Relaxed structures from a DFT study of the aqueous equilibrium [Mn(C6H5O7)(H2O)4]⁻ + H2O ⇌ [Mn(C6H5O7)(OH)(H2O)4]²⁻ + H⁺; ligand, in any protonation state: citrate

They can include metastable forms and fragments. Learned potentials proposed many of the starting structures.

A dissolved species (6 C, 12 H, 1 Mn and 11 O atoms, charge -2, sextet), relaxed in B3LYP-D4 in a continuum of water:
30
pbc="F F F"
Mn -0.665 0.507 -2.313
O 0.882 -1.106 3.273
C 0.478 -0.46 2.066
C -0.945 -0.985 1.717
C -1.575 -0.381 0.474
O -1.087 -0.731 -0.653
O -2.534 0.423 0.601
C 1.523 -0.703 0.965
C 1.667 -2.13 0.423
O 1.99 -2.24 -0.805
O 1.519 -3.111 1.19
C 0.384 1.07 2.369
O 0.2 1.872 1.415
O 0.473 1.393 3.58
H -0.865 -2.073 1.574
H -1.594 -0.793 2.582
H 1.334 -0.029 0.125
H 2.508 -0.425 1.378
O -2.628 1.577 -1.774
O 1.302 -0.487 -2.604
O -1.009 0.501 -4.282
O 0.369 2.09 -1.203
H -1.877 0.833 -4.549
H 0.325 1.941 -0.212
H 1.395 -0.955 -3.447
H -2.733 1.235 -0.839
H 0.811 -0.399 3.948
H 1.312 2.168 -1.412
H 1.59 -1.142 -1.888
H -2.55 2.541 -1.7

A dissolved species (6 C, 10 H, 1 Mn and 10 O atoms, charge -2, sextet), relaxed in B3LYP-D4 in a continuum of water:
27
pbc="F F F"
Mn 1.188 1.634 -0.169
O 0.575 -0.499 -0.475
C -0.829 -0.681 -0.23
C -1.052 -0.827 1.293
C -0.076 -1.809 1.949
O 0.995 -1.327 2.442
O -0.369 -3.029 1.97
C -1.315 -1.906 -1.017
C -1 -1.848 -2.516
O -1.801 -2.375 -3.323
O 0.096 -1.286 -2.852
C -1.58 0.616 -0.661
O -0.887 1.689 -0.659
O -2.792 0.556 -0.931
H -0.934 0.159 1.766
H -2.085 -1.165 1.456
H -2.391 -2.049 -0.865
H -0.807 -2.799 -0.619
O 2.738 1.864 -1.398
O 1.622 1.133 1.898
O 1.01 3.828 0.324
H 1.388 0.171 2.135
H 1.812 4.246 0.676
H 2.993 1.08 -1.904
H 0.669 -0.73 -1.453
H 0.306 4.067 0.947
H 2.526 1.286 2.212

A dissolved species (6 C, 8 H, 1 Mn and 9 O atoms, charge -2, sextet), relaxed in B3LYP-D4 in a continuum of water:
24
pbc="F F F"
Mn 0.013 -0.757 -1.987
O -1.052 -0.098 -0.169
C -0.098 0.002 0.896
C 0.717 1.307 0.771
C 1.506 1.572 -0.518
O 1.256 0.903 -1.579
O 2.363 2.481 -0.476
C -0.857 -0.028 2.236
C -1.998 0.997 2.342
O -2.272 1.463 3.473
O -2.63 1.287 1.273
C 0.853 -1.22 0.785
O 0.837 -1.859 -0.32
O 1.59 -1.488 1.752
H 0.023 2.158 0.877
H 1.419 1.376 1.613
H -0.16 0.113 3.07
H -1.319 -1.023 2.357
O -1.434 -1.019 -3.327
O 1.598 -1.592 -3.372
H -1.818 0.488 0.118
H -2.332 -0.867 -3.001
H 2.446 -1.805 -2.95
H 1.351 -2.392 -3.863

A dissolved species (6 C, 6 H, 1 Mn and 8 O atoms, charge -2, sextet), relaxed in B3LYP-D4 in a continuum of water:
21
pbc="F F F"
Mn 0.515 -1.08 -2.109
O 0.529 0.623 -0.768
C -0.131 0.181 0.435
C 0.867 -0.624 1.28
C 1.504 -1.888 0.69
O 2.051 -2.674 1.487
O 1.496 -2.077 -0.579
C -0.598 1.421 1.216
C -1.459 2.389 0.393
O -1.181 2.488 -0.85
O -2.35 3.048 0.974
C -1.351 -0.721 0.056
O -1.353 -1.212 -1.126
O -2.224 -0.934 0.912
H 0.389 -0.898 2.231
H 1.706 0.047 1.534
H 0.299 1.98 1.533
H -1.134 1.119 2.122
O 0.827 -1.083 -4.029
H -0.036 1.412 -1.064
H 1.634 -1.519 -4.337

A dissolved species (6 C, 14 H, 1 Mn and 12 O atoms, charge -2, sextet), relaxed in B3LYP-D4 in a continuum of water:
33
pbc="F F F"
Mn 2.049 -1.103 -0.652
O -0.828 1.71 -0.245
C -1.472 1.069 0.86
C -2.036 -0.3 0.416
C -1.003 -1.144 -0.311
O 0.119 -1.32 0.266
O -1.283 -1.611 -1.447
C -2.619 1.975 1.363
C -3.62 2.409 0.281
O -4.818 2.574 0.616
O -3.167 2.615 -0.891
C -0.453 0.905 2.024
O 0.673 1.472 1.913
O -0.838 0.254 3.024
H -2.901 -0.149 -0.243
H -2.379 -0.85 1.306
H -3.156 1.478 2.18
H -2.18 2.902 1.773
O 1.415 0.878 -1.461
O 2.891 -3.297 0.226
O 2.675 -0.144 1.263
O 3.952 -1.457 -1.355
O 1.112 -2.22 -2.395
H -1.576 2.113 -0.767
H 0.57 1.185 -1.028
H 1.235 0.88 -2.413
H 3.577 -2.872 -0.356
H 2.545 -4.042 -0.288
H 3.497 0.368 1.214
H 1.972 0.495 1.57
H 4.645 -0.883 -0.999
H 1.257 -1.815 -3.264
H 0.145 -2.076 -2.179

A dissolved species (6 C, 8 H, 1 Mn and 9 O atoms, charge -2, sextet), relaxed in B3LYP-D4 in a continuum of water:
24
pbc="F F F"
Mn -1.582 -0.784 1.016
O -0.186 -0.84 -0.745
C 0.727 0.253 -0.566
C 1.347 0.605 -1.931
C 0.317 0.916 -3.023
O 0.612 1.753 -3.909
O -0.781 0.268 -2.981
C 1.829 -0.184 0.409
C 1.441 -0.649 1.818
O 0.229 -0.958 2.084
O 2.365 -0.741 2.655
C -0.04 1.487 0.011
O -1.192 1.266 0.514
O 0.513 2.601 -0.031
H 1.927 -0.269 -2.275
H 2.048 1.442 -1.826
H 2.368 -1.029 -0.052
H 2.56 0.63 0.513
O -2.761 -0.033 2.791
O -2.935 -2.171 0.571
H -0.644 -0.624 -1.614
H -2.268 0.524 3.415
H -3.174 -0.723 3.336
H -2.721 -2.741 -0.18

A dissolved species with 12 outer waters (6 C, 32 H, 1 Mn and 21 O atoms, charge -2, sextet), relaxed in B3LYP-D4 in a continuum of water:
60
pbc="F F F"
Mn -1.074 -0.83 1.333
O 0.482 -0.643 -0.293
C 1.274 0.517 0.006
C 1.978 0.974 -1.283
C 1.026 1.241 -2.446
O 1.345 2.112 -3.301
O -0.032 0.546 -2.512
C 2.319 0.133 1.061
C 1.851 -0.502 2.37
O 0.66 -0.914 2.52
O 2.722 -0.621 3.272
C 0.34 1.64 0.553
O -0.815 1.275 0.958
O 0.755 2.811 0.585
H 2.651 0.161 -1.606
H 2.6 1.853 -1.088
H 3.013 -0.592 0.605
H 2.92 1.019 1.31
O -2.58 -0.524 2.914
O -2.19 -2.261 0.425
H 0.067 -0.432 -1.179
H -3.207 0.218 2.702
H -3.135 -1.341 2.907
H -1.743 -2.882 -0.177
O -1.75 -1.558 -3.247
H -1.093 -0.84 -3.142
H -2.483 -1.296 -2.64
O -3.587 -0.893 -1.293
H -3.105 -1.456 -0.595
H -4.493 -1.232 -1.337
O -3.251 1.674 -0.332
H -2.337 1.636 0.02
H -3.403 0.774 -0.709
O -4.243 1.502 2.206
H -3.986 1.595 1.251
H -5.173 1.229 2.195
O 1.996 -1.861 5.6
H 2.8 -1.846 6.139
H 2.251 -1.413 4.755
O -0.28 2.273 -5.498
H 0.282 2.191 -4.686
H -0.986 1.622 -5.368
O 1.566 -3.201 -0.67
H 1.335 -2.271 -0.466
H 0.748 -3.524 -1.108
O -0.936 -3.735 -1.796
H -1.23 -4.542 -2.244
H -1.199 -2.985 -2.39
O -3.783 -2.96 2.386
H -3.221 -2.815 1.563
H -4.701 -2.904 2.084
O 5.319 0.179 2.955
H 4.378 -0.107 3.062
H 5.766 -0.141 3.752
O 3.348 3.881 -2.822
H 2.624 3.23 -3.016
H 3.12 4.669 -3.338
O 3.043 4.283 -0.05
H 3.165 4.172 -1.019
H 2.272 3.714 0.164

A dissolved species with 12 outer waters (6 C, 32 H, 1 Mn and 21 O atoms, charge -2, sextet), relaxed in B3LYP-D4 in a continuum of water:
60
pbc="F F F"
Mn -0.677 -1.718 1.34
O 0.697 -1.349 -0.419
C 1.295 -0.064 -0.214
C 1.738 0.509 -1.574
C 0.603 0.584 -2.6
O 0.543 1.576 -3.374
O -0.22 -0.384 -2.625
C 2.497 -0.243 0.719
C 2.249 -0.873 2.094
O 1.116 -1.38 2.384
O 3.214 -0.877 2.894
C 0.258 0.892 0.442
O -0.834 0.38 0.829
O 0.553 2.103 0.576
H 2.51 -0.16 -1.989
H 2.192 1.497 -1.439
H 3.236 -0.882 0.208
H 2.984 0.73 0.878
O -2.115 -1.307 2.945
O -1.482 -3.372 0.513
H 0.194 -1.264 -1.278
H -1.836 -0.488 3.434
H -2.989 -1.08 2.539
H -1.692 -4.114 1.096
O 1.569 -5.722 -1.562
H 0.775 -5.139 -1.664
H 1.221 -6.546 -1.19
O 2.955 2.811 -4.132
H 3.078 3.512 -3.456
H 2.121 2.368 -3.857
O -1.053 3.123 2.552
H -1.919 3.312 2.16
H -0.499 2.803 1.795
O -2.982 -0.204 -2.159
H -2.021 -0.246 -2.354
H -3.186 -1.03 -1.654
O -3.272 1.375 0.107
H -3.229 0.911 -0.766
H -2.379 1.192 0.479
O 0.482 3.812 -1.631
H 0.507 3.274 -0.81
H 0.477 3.13 -2.337
O 5.639 0.174 2.228
H 4.756 -0.207 2.465
H 6.214 -0.054 2.972
O -3.715 -2.363 -0.58
H -2.901 -2.784 -0.181
H -4.089 -1.838 0.157
O -0.558 -4.028 -1.852
H -0.932 -3.807 -0.942
H -1.3 -4.401 -2.35
O -4.38 -0.628 1.56
H -4.084 0.182 1.063
H -5.231 -0.404 1.966
O -1.236 0.925 4.203
H -1.756 1.204 4.971
H -1.199 1.72 3.612
O 3.025 4.728 -2.034
H 2.088 4.474 -1.831
H 2.977 5.65 -2.328

A dissolved species with 12 outer waters (6 C, 38 H, 1 Mn and 24 O atoms, charge -2, sextet), relaxed in B3LYP-D4 in a continuum of water:
69
pbc="F F F"
Mn 2.099 -1.044 -0.623
O -0.968 1.483 0.353
C -1.655 0.556 1.194
C -2.105 -0.664 0.369
C -0.967 -1.336 -0.378
O 0.134 -1.491 0.23
O -1.166 -1.712 -1.57
C -2.881 1.258 1.825
C -3.838 1.887 0.807
O -5.07 1.849 1.053
O -3.322 2.44 -0.216
C -0.722 0.137 2.358
O 0.354 0.778 2.534
O -1.123 -0.792 3.104
H -2.872 -0.357 -0.355
H -2.561 -1.413 1.033
H -3.433 0.554 2.458
H -2.523 2.079 2.47
O 1.182 0.955 -1.192
O 3.014 -2.896 0.29
O 2.696 0.021 1.275
O 3.787 -0.566 -1.793
O 1.288 -2.293 -2.377
H -1.688 1.994 -0.099
H 0.364 1.143 -0.663
H 0.946 1.07 -2.151
H 3.967 -2.831 0.036
H 2.673 -3.679 -0.204
H 3.048 0.891 0.989
H 1.867 0.245 1.757
H 4.091 0.338 -1.624
H 1.598 -1.865 -3.206
H 0.312 -2.124 -2.265
O 0.622 1.152 -3.82
H 1.282 0.475 -4.092
H -0.258 0.708 -3.827
O 1.282 3.362 2.029
H 1.947 3.198 1.331
H 0.861 2.484 2.155
O 0.603 -1.855 4.973
H -0.038 -1.511 4.306
H 1.234 -1.111 5.051
O 5.465 -2.323 -0.809
H 4.907 -1.586 -1.223
H 6.089 -1.873 -0.22
O 1.873 -4.768 -1.39
H 1.652 -3.961 -1.914
H 2.511 -5.258 -1.932
O 2.65 -0.705 -4.134
H 3.264 -0.943 -4.843
H 3.196 -0.613 -3.28
O -4.901 3.187 -2.339
H -4.292 2.927 -1.606
H -5.773 3.157 -1.894
O -7.047 2.843 -0.507
H -7.34 3.671 -0.099
H -6.31 2.516 0.077
O 3.068 2.484 0.012
H 2.425 2.038 -0.595
H 3.767 2.851 -0.548
O -3.521 -2.038 3.519
H -2.676 -1.566 3.322
H -3.351 -2.504 4.351
O -1.901 0.075 -3.493
H -2.325 -0.414 -4.213
H -1.739 -0.595 -2.785
O 1.99 0.622 4.728
H 2.876 0.574 4.339
H 1.382 0.686 3.949

A dissolved species with 12 outer waters (6 C, 38 H, 1 Mn and 24 O atoms, charge -2, sextet), relaxed in B3LYP-D4 in a continuum of water:
69
pbc="F F F"
Mn 1.87 -1.185 0.09
O -0.899 1.865 0.034
C -1.585 1.45 1.217
C -2.218 0.053 1.01
C -1.239 -0.897 0.346
O -0.142 -1.113 0.938
O -1.542 -1.401 -0.775
C -2.686 2.479 1.549
C -3.682 2.72 0.409
O -4.867 3.029 0.72
O -3.272 2.632 -0.786
C -0.574 1.415 2.395
O 0.58 1.902 2.221
O -0.976 0.911 3.473
H -3.122 0.137 0.396
H -2.508 -0.354 1.989
H -3.229 2.169 2.45
H -2.214 3.453 1.766
O 1.363 0.765 -0.985
O 2.107 -3.236 1.088
O 2.442 -0.077 1.967
O 3.758 -1.261 -0.72
O 0.812 -2.205 -1.719
H -1.612 2.169 -0.579
H 0.49 1.115 -0.675
H 1.265 0.555 -1.943
H 3.008 -3.391 1.41
H 1.96 -3.914 0.367
H 3.299 0.403 1.86
H 1.783 0.652 2.083
H 4.225 -0.415 -0.69
H 0.968 -1.631 -2.502
H -0.132 -2.015 -1.455
O -6.645 3.488 -1.296
H -7.434 3.824 -0.846
H -5.99 3.327 -0.568
O -3.055 0.277 -2.378
H -3.194 1.072 -1.823
H -2.561 -0.35 -1.797
O 4.537 1.61 1.423
H 3.832 2.212 1.071
H 4.915 2.079 2.182
O 4.035 -2.4 -3.008
H 3.948 -1.912 -2.108
H 4.877 -2.102 -3.383
O 0.452 -3.416 3.402
H 0.58 -2.517 3.781
H 0.979 -3.396 2.577
O -1.314 0.82 -4.386
H -1.962 0.659 -3.648
H -1.272 1.784 -4.478
O 1.589 -4.757 -1.052
H 1.258 -3.926 -1.464
H 2.445 -4.932 -1.513
O -5.731 3.255 3.295
H -6.63 3.606 3.213
H -5.407 3.171 2.363
O 4.015 -5.017 -2.344
H 4.071 -4.067 -2.641
H 3.957 -5.534 -3.161
O 2.379 2.966 0.399
H 1.68 2.729 1.051
H 2.208 2.31 -0.309
O 1.01 -0.831 4.376
H 0.292 -0.198 4.139
H 1.689 -0.665 3.695
O 1.067 -0.152 -3.556
H 1.736 -0.008 -4.241
H 0.212 0.208 -3.916
